r2SCAN meta-GGA gives Ba2ZnZrS5 in No. 29 (no spin) a cell volume per atom of 26.3 A^3/atom.
r2SCAN meta-GGA gives Hf4PtSi5 in No. 11 a cell volume per atom of 16.6 A^3/atom.